Crystal	Case	Theory	Result
first transition state for Si–N bond cleavage in SiF3-NHBH2 (SiBN cluster model) by HF in water	3 further explicit waters, etchant at 1 mol/L, associative path; at this point: Si-F forms and 2 H transfers	B3LYP-D4/C-PCM	Si-N distance (bond to the leaving group) 1.698 Å; magnitude of the imaginary frequency 120 cm-1; Si-F distance (forming bond) 2.494 Å; angle between the forming bond and the bond to the leaving group 77 degrees
TS3 (Si–N bond cleavage by H3PO4, Si nitride model cluster SiF3-NHSiH3, aqueous phase)	1 further explicit water, etchant at 1 mol/L, associative path; at this point: Si-O forms	B3LYP-D4/C-PCM	Si-N distance (bond to the leaving group) 1.927 Å; magnitude of the imaginary frequency 56 cm-1; Si-O distance (forming bond) 2.941 Å; angle between the forming bond and the bond to the leaving group 82 degrees
second intermediate in the aqueous cleavage of the Si-N bond of SiCl(OH)2-NHSiH3 (a cluster model of nitride with leftover Cl) by H2PO4⁻	3 further explicit waters, etchant at 1 mol/L, associative path; at this point: adduct	B3LYP-D4/C-PCM	Si-N distance (bond to the leaving group) 1.915 Å
the first transition state in the aqueous cleavage of the Si-N bond of Si(OPO(OH)2)(OH)2-NHSiH3 (a cluster model of nitride in phosphoric acid) by F⁻ with NH4⁺	3 further explicit waters, etchant at 1 mol/L, its parts already together, associative path; at this point: Si-F forms	B3LYP-D4/C-PCM	Si-N distance (bond to the leaving group) 1.845 Å; magnitude of the imaginary frequency 148 cm-1; Si-F distance (forming bond) 2.396 Å; angle between the forming bond and the bond to the leaving group 174 degrees
fourth first-order saddle point for rupture of the Si-N bond of the SiF3-N(CH3)2 cluster (a model of SiCN) by HF2⁻ in aqueous solution	3 further explicit waters, etchant at 1 mol/L, associative path; at this point: Si-N breaks	B3LYP-D4/C-PCM	Si-N distance (bond to the leaving group) 2.864 Å; magnitude of the imaginary frequency 85 cm-1
transition state of the gas-phase ligand exchange Ir(Me-amd)(CO)2 + Si2H6 → IrH(CO)2 + CH3NC(CH3)N(CH3)SiH2SiH3	singlet path, step 2 of 2; Me-amd: N,N'-dimethylacetamidinate	ωB97X-D3(BJ)	Si-N distance (bond that the reaction forms) 2.07 Å; Si-N Mayer bond order (bond that the reaction forms) 0.50
second intermediate in the aqueous cleavage of the Si-N bond of Si(OH)3-NHSi(OH)3 (a cluster model of silicon nitride) by HF2⁻ with NH4⁺	3 further explicit waters, etchant at 1 mol/L, its parts already together, associative path; at this point: adduct	B3LYP-D4/C-PCM	Si-N distance (bond to the leaving group) 2.022 Å; Si-F distance (new bond) 1.691 Å; angle between the new bond and the bond to the leaving group 176 degrees
first transition state for cleavage of the Si-N bond in the silicon nitride cluster model SiF3-NHSiF3 by aqueous OH⁻	3 further explicit waters, etchant at 1 mol/L, associative path; at this point: Si-O forms and 2 H transfers	B3LYP-D4/C-PCM	Si-N distance (bond to the leaving group) 1.694 Å; magnitude of the imaginary frequency 1106 cm-1; Si-O distance (forming bond) 1.922 Å; angle between the forming bond and the bond to the leaving group 91 degrees
fourth transition state in the aqueous cleavage of the Si-N bond of Si(NH2)2(OH)-N(SiH3)2 (a cluster model of silicon nitride) by H3PO4 with H3O⁺	3 further explicit waters, etchant at 1 mol/L, its parts already together, associative path; at this point: H transfer	B3LYP-D4/C-PCM	Si-N distance (bond to the leaving group) 1.910 Å; magnitude of the imaginary frequency 891 cm-1
first transition state in the aqueous cleavage of the Si-N bond of Si(NHSiH3)2(NH2)-NHSiH3 (a cluster model of silicon nitride) by F⁻ with NH4⁺	3 further explicit waters, etchant at 1 mol/L, its parts already together, associative path; at this point: Si-F forms	B3LYP-D4/C-PCM	Si-N distance (bond to the leaving group) 1.712 Å; magnitude of the imaginary frequency 124 cm-1; Si-F distance (forming bond) 2.263 Å; angle between the forming bond and the bond to the leaving group 80 degrees
first transition state (TS1) for breaking the Si-N bond of the Si3N4 model cluster Si(NH2)3-NH2 with H3PO4 in water	6 further explicit waters, etchant at 1 mol/L, associative path; at this point: Si-O forms and H transfer	B3LYP-D4/C-PCM	Si-N distance (bond to the leaving group) 1.879 Å; magnitude of the imaginary frequency 81 cm-1; Si-O distance (forming bond) 2.491 Å; angle between the forming bond and the bond to the leaving group 172 degrees
the first intermediate in the aqueous cleavage of the Si-N bond of SiCl(OH)2-NHSiH3 (a cluster model of nitride with leftover Cl) by HF2⁻ with NH4⁺	3 further explicit waters, etchant at 1 mol/L, its parts already together, associative path; at this point: adduct	B3LYP-D4/C-PCM	Si-N distance (bond to the leaving group) 1.746 Å; Si-F distance (new bond) 1.737 Å; angle between the new bond and the bond to the leaving group 90 degrees
second transition state in the aqueous cleavage of the Si-N bond of Si(CH3)2(NH2)-NHSiH3 (a cluster model of SiCN) by F⁻ with NH4⁺	3 further explicit waters, etchant at 1 mol/L, its parts already together, associative path; at this point: Si-N breaks	B3LYP-D4/C-PCM	Si-N distance (bond to the leaving group) 2.470 Å; magnitude of the imaginary frequency 82 cm-1
first intermediate along the pathway for F⁻-induced breaking of the Si-N bond of SiF3-N(CH3)SiH3 in water, with SiF3-N(CH3)SiH3 as a SiCN cluster model	3 further explicit waters, etchant at 1 mol/L, associative path; at this point: adduct	B3LYP-D4/C-PCM	Si-N distance (bond to the leaving group) 1.736 Å